{"compound": "V_O with added N near the a-HfO2/a-In2O3 interface", "system": "z = 0.0 Å into amorphous HfO2, with z = 0 at interface 1", "method": "r2SCAN meta-GGA", "remark": "one site in one model; a metastable level in HSE06; includes a wider rearrangement of the stack; the same calculation in HSE06 missed its lab check", "+3/+2 trap level above the valence band edge of amorphous In2O3 [eV]": 0.99, "+2/+1 trap level above the valence band edge of amorphous In2O3 [eV]": 1.04}